Computed values

1. Pb3SnSe3Te (P4mm), (110) surface, 12.6 Å film: WC electron affinity (EA) 3.5 eV
2. Zn₂CdO₃ (Cc, No. 9), (010) slab, film thickness 10.1 Å: r2SCAN+D4 electron affinity (EA) 4.7 eV